{"compound": "MgAgCl3", "space_group": "R-3, rhombohedral", "method": "r²SCAN", "lowest q = 0 optical phonon frequency ν_opt (minus sign if imaginary) [cm^-1]": 39.27, "mean electronic dielectric constant ε_∞": 3.262, "n_avg (long-wavelength limit, mean over directions)": 1.806, "n_e − n_o": -0.007}